chalcopyrite CdGeAs2 (space group I-42d), electrons / HSE06+SOC / Seebeck coefficient S at T = 900 K and doping concentration 1e+18 cm⁻³: -247 μV K⁻¹ / Seebeck coefficient S at T = 900 K and doping concentration 1e+19 cm⁻³: -113 μV K⁻¹
TbRhSi₃ (space group I4mm), hole carriers / r2SCAN+SOC (remark: The undoped crystal's own electrons and holes change the coefficient by 10 μV/K or more up to 10²¹ per cm³ at 300 K, up to 10²¹ at 600 K and up to 10²¹ at 900 K, and the second set's often at heavier doping and lower temperature too. Those values hang on the overlap, and on giving electrons and holes the same relaxation time. In the DFT code and without spin-orbit coupling, HSE06 gives these bands no gap) / Seebeck coefficient S at T = 900 K and doping concentration 1e+18 cm⁻³: 5 μV K⁻¹ / Seebeck coefficient S at T = 900 K and doping concentration 1e+19 cm⁻³: 5 μV K⁻¹ / Seebeck coefficient S at T = 900 K and doping concentration 1e+20 cm⁻³: 5 μV K⁻¹ / Seebeck coefficient S at T = 900 K and doping concentration 1e+21 cm⁻³: 5 μV K⁻¹
Rh(SO₄)F (space group P1̄), electron transport / r2SCAN+SOC / Seebeck coefficient S at T = 900 K and doping concentration 1e+18 cm⁻³: -821 μV K⁻¹ / Seebeck coefficient S at T = 900 K and doping concentration 1e+19 cm⁻³: -629 μV K⁻¹ / Seebeck coefficient S at T = 900 K and doping concentration 1e+20 cm⁻³: -431 μV K⁻¹ / Seebeck coefficient S at T = 900 K and doping concentration 1e+21 cm⁻³: -233 μV K⁻¹
SrCuTeF (space group P4/nmm), hole carriers / r2SCAN+SOC / Seebeck coefficient S at T = 900 K and doping concentration 1e+18 cm⁻³: 660 μV K⁻¹ / Seebeck coefficient S at T = 900 K and doping concentration 1e+19 cm⁻³: 463 μV K⁻¹ / Seebeck coefficient S at T = 900 K and doping concentration 1e+20 cm⁻³: 272 μV K⁻¹ / Seebeck coefficient S at T = 900 K and doping concentration 1e+21 cm⁻³: 120 μV K⁻¹
LaInTeO₆ (space group P312), hole carriers / HSE06+SOC / Seebeck coefficient S at T = 900 K and doping concentration 1e+18 cm⁻³: 871 μV K⁻¹ / Seebeck coefficient S at T = 900 K and doping concentration 1e+19 cm⁻³: 672 μV K⁻¹ / Seebeck coefficient S at T = 900 K and doping concentration 1e+20 cm⁻³: 474 μV K⁻¹ / Seebeck coefficient S at T = 900 K and doping concentration 1e+21 cm⁻³: 276 μV K⁻¹
Ag₂HgSnSe₂S₂ (space group Fmm2), electron transport / HSE06+SOC / Seebeck coefficient S at T = 900 K and doping concentration 1e+18 cm⁻³: -287 μV K⁻¹ / Seebeck coefficient S at T = 900 K and doping concentration 1e+19 cm⁻³: -176 μV K⁻¹ / Seebeck coefficient S at T = 900 K and doping concentration 1e+20 cm⁻³: -68 μV K⁻¹
BiSb₃Te₆ (space group Cm), hole carriers / HSE06+SOC / Seebeck coefficient S at T = 900 K and doping concentration 1e+18 cm⁻³: 36 μV K⁻¹ / Seebeck coefficient S at T = 900 K and doping concentration 1e+19 cm⁻³: 76 μV K⁻¹ / Seebeck coefficient S at T = 900 K and doping concentration 1e+20 cm⁻³: 187 μV K⁻¹ / Seebeck coefficient S at T = 900 K and doping concentration 1e+21 cm⁻³: 67 μV K⁻¹
ZrTe₅ (space group Cm), hole carriers / HSE06+SOC / Seebeck coefficient S at T = 900 K and doping concentration 1e+18 cm⁻³: 45 μV K⁻¹ / Seebeck coefficient S at T = 900 K and doping concentration 1e+19 cm⁻³: 163 μV K⁻¹ / Seebeck coefficient S at T = 900 K and doping concentration 1e+20 cm⁻³: 187 μV K⁻¹ / Seebeck coefficient S at T = 900 K and doping concentration 1e+21 cm⁻³: 62 μV K⁻¹
alpha-BaSn(PO₄)₂, hole carriers / HSE06+SOC / Seebeck coefficient S at T = 900 K and doping concentration 1e+18 cm⁻³: 795 μV K⁻¹ / Seebeck coefficient S at T = 900 K and doping concentration 1e+19 cm⁻³: 597 μV K⁻¹ / Seebeck coefficient S at T = 900 K and doping concentration 1e+20 cm⁻³: 399 μV K⁻¹ / Seebeck coefficient S at T = 900 K and doping concentration 1e+21 cm⁻³: 205 μV K⁻¹
NaY(PO₄)F (space group C2/m), hole carriers / r2SCAN+SOC (remark: The holes are so heavy that they may hop rather than move in bands, which the calculation assumes) / Seebeck coefficient S at T = 900 K and doping concentration 1e+18 cm⁻³: 895 μV K⁻¹ / Seebeck coefficient S at T = 900 K and doping concentration 1e+19 cm⁻³: 697 μV K⁻¹ / Seebeck coefficient S at T = 900 K and doping concentration 1e+20 cm⁻³: 498 μV K⁻¹ / Seebeck coefficient S at T = 900 K and doping concentration 1e+21 cm⁻³: 301 μV K⁻¹
Ca₂TiO₄ (space group Fddd), hole carriers / HSE06+SOC / Seebeck coefficient S at T = 900 K and doping concentration 1e+18 cm⁻³: 824 μV K⁻¹ / Seebeck coefficient S at T = 900 K and doping concentration 1e+19 cm⁻³: 625 μV K⁻¹ / Seebeck coefficient S at T = 900 K and doping concentration 1e+20 cm⁻³: 427 μV K⁻¹ / Seebeck coefficient S at T = 900 K and doping concentration 1e+21 cm⁻³: 229 μV K⁻¹
BaSrBiSbO₆ (space group R3), electron transport / r2SCAN+SOC / Seebeck coefficient S at T = 900 K and doping concentration 1e+18 cm⁻³: -666 μV K⁻¹ / Seebeck coefficient S at T = 900 K and doping concentration 1e+19 cm⁻³: -469 μV K⁻¹ / Seebeck coefficient S at T = 900 K and doping concentration 1e+20 cm⁻³: -277 μV K⁻¹ / Seebeck coefficient S at T = 900 K and doping concentration 1e+21 cm⁻³: -119 μV K⁻¹
GaAsO4 (space group C2221), holes / HSE06+SOC (remark: The holes are so heavy that they may hop rather than move in bands, which the calculation assumes) / Seebeck coefficient S at T = 900 K and doping concentration 1e+18 cm⁻³: 872 μV K⁻¹ / Seebeck coefficient S at T = 900 K and doping concentration 1e+19 cm⁻³: 674 μV K⁻¹ / Seebeck coefficient S at T = 900 K and doping concentration 1e+20 cm⁻³: 476 μV K⁻¹ / Seebeck coefficient S at T = 900 K and doping concentration 1e+21 cm⁻³: 278 μV K⁻¹
SrBiO₃ (space group R3̄c), hole carriers / HSE06+SOC / Seebeck coefficient S at T = 900 K and doping concentration 1e+18 cm⁻³: 7 μV K⁻¹ / Seebeck coefficient S at T = 900 K and doping concentration 1e+19 cm⁻³: 7 μV K⁻¹ / Seebeck coefficient S at T = 900 K and doping concentration 1e+20 cm⁻³: 7 μV K⁻¹ / Seebeck coefficient S at T = 900 K and doping concentration 1e+21 cm⁻³: 7 μV K⁻¹
CdSiN₂ (space group I4̄2d), hole carriers / r2SCAN+SOC / Seebeck coefficient S at T = 900 K and doping concentration 1e+18 cm⁻³: 824 μV K⁻¹ / Seebeck coefficient S at T = 900 K and doping concentration 1e+19 cm⁻³: 626 μV K⁻¹ / Seebeck coefficient S at T = 900 K and doping concentration 1e+20 cm⁻³: 428 μV K⁻¹ / Seebeck coefficient S at T = 900 K and doping concentration 1e+21 cm⁻³: 240 μV K⁻¹
Sc₂WO₆ (space group P321), electron transport / HSE06+SOC / Seebeck coefficient S at T = 900 K and doping concentration 1e+18 cm⁻³: -718 μV K⁻¹ / Seebeck coefficient S at T = 900 K and doping concentration 1e+19 cm⁻³: -520 μV K⁻¹ / Seebeck coefficient S at T = 900 K and doping concentration 1e+20 cm⁻³: -323 μV K⁻¹ / Seebeck coefficient S at T = 900 K and doping concentration 1e+21 cm⁻³: -139 μV K⁻¹
smithsonite (ZnCO₃), hole carriers / HSE06+SOC / Seebeck coefficient S at T = 900 K and doping concentration 1e+18 cm⁻³: 843 μV K⁻¹ / Seebeck coefficient S at T = 900 K and doping concentration 1e+19 cm⁻³: 645 μV K⁻¹ / Seebeck coefficient S at T = 900 K and doping concentration 1e+20 cm⁻³: 447 μV K⁻¹ / Seebeck coefficient S at T = 900 K and doping concentration 1e+21 cm⁻³: 250 μV K⁻¹
Cu₂HgGeTe₂Se₂ (space group C2), hole carriers / r2SCAN+SOC (remark: The undoped crystal's own electrons and holes change the coefficient by 10 μV/K or more up to 10¹⁹ per cm³ at 300 K, up to 10²⁰ at 600 K and up to 10²⁰ at 900 K, and the second set's often at heavier doping and lower temperature too. Those values, of which some even have their sign reversed, hang on the overlap, and on giving electrons and holes the same relaxation time. r2SCAN can close a real gap. HSE06 gives these bands a gap of 0.34 eV) / Seebeck coefficient S at T = 900 K and doping concentration 1e+18 cm⁻³: -61 μV K⁻¹ / Seebeck coefficient S at T = 900 K and doping concentration 1e+19 cm⁻³: -49 μV K⁻¹ / Seebeck coefficient S at T = 900 K and doping concentration 1e+20 cm⁻³: 76 μV K⁻¹ / Seebeck coefficient S at T = 900 K and doping concentration 1e+21 cm⁻³: 123 μV K⁻¹
Zn₂Si₂AsP₃ (space group C2), hole carriers / r2SCAN+SOC / Seebeck coefficient S at T = 900 K and doping concentration 1e+18 cm⁻³: 681 μV K⁻¹ / Seebeck coefficient S at T = 900 K and doping concentration 1e+19 cm⁻³: 484 μV K⁻¹ / Seebeck coefficient S at T = 900 K and doping concentration 1e+20 cm⁻³: 296 μV K⁻¹ / Seebeck coefficient S at T = 900 K and doping concentration 1e+21 cm⁻³: 137 μV K⁻¹
α-NaFeO2-type SrHfN2 (space group R-3m), holes / r2SCAN+SOC (remark: The undoped crystal's own electrons and holes change the coefficient by 10 μV/K or more up to 10¹⁸ per cm³ at 600 K and up to 10¹⁹ at 900 K, and the second set's often at heavier doping and lower temperature too. Those values, of which some even have their sign reversed, hang on the gap, and on giving electrons and holes the same relaxation time. r2SCAN usually makes a gap too narrow. HSE06 gives these bands a gap of 1.13 eV) / Seebeck coefficient S at T = 900 K and doping concentration 1e+18 cm⁻³: -102 μV K⁻¹ / Seebeck coefficient S at T = 900 K and doping concentration 1e+19 cm⁻³: 355 μV K⁻¹ / Seebeck coefficient S at T = 900 K and doping concentration 1e+20 cm⁻³: 273 μV K⁻¹ / Seebeck coefficient S at T = 900 K and doping concentration 1e+21 cm⁻³: 148 μV K⁻¹
emplectite BiCuS₂, electron transport / HSE06+SOC / Seebeck coefficient S at T = 900 K and doping concentration 1e+18 cm⁻³: -600 μV K⁻¹ / Seebeck coefficient S at T = 900 K and doping concentration 1e+19 cm⁻³: -548 μV K⁻¹ / Seebeck coefficient S at T = 900 K and doping concentration 1e+20 cm⁻³: -355 μV K⁻¹ / Seebeck coefficient S at T = 900 K and doping concentration 1e+21 cm⁻³: -170 μV K⁻¹
RbLuS₂ (space group R3̄m), electron transport / r2SCAN+SOC / Seebeck coefficient S at T = 900 K and doping concentration 1e+18 cm⁻³: -671 μV K⁻¹ / Seebeck coefficient S at T = 900 K and doping concentration 1e+19 cm⁻³: -473 μV K⁻¹ / Seebeck coefficient S at T = 900 K and doping concentration 1e+20 cm⁻³: -278 μV K⁻¹ / Seebeck coefficient S at T = 900 K and doping concentration 1e+21 cm⁻³: -111 μV K⁻¹
SrBi₂O₆ (space group P6₃/mcm), electron transport / HSE06+SOC / Seebeck coefficient S at T = 900 K and doping concentration 1e+18 cm⁻³: -536 μV K⁻¹ / Seebeck coefficient S at T = 900 K and doping concentration 1e+19 cm⁻³: -339 μV K⁻¹ / Seebeck coefficient S at T = 900 K and doping concentration 1e+20 cm⁻³: -160 μV K⁻¹
AlGeTe₃ (space group P3̄1m), electron transport / HSE06+SOC / Seebeck coefficient S at T = 900 K and doping concentration 1e+18 cm⁻³: -709 μV K⁻¹ / Seebeck coefficient S at T = 900 K and doping concentration 1e+19 cm⁻³: -511 μV K⁻¹ / Seebeck coefficient S at T = 900 K and doping concentration 1e+20 cm⁻³: -318 μV K⁻¹ / Seebeck coefficient S at T = 900 K and doping concentration 1e+21 cm⁻³: -138 μV K⁻¹